DFT results

Q: What does HSE06+D3(BJ) give for Mo3TaSe7Te (P3m1) (at 1.5 GPa)?
A: The density of states within about 0.4 eV of the Fermi level is 0.178 states/eV per atom.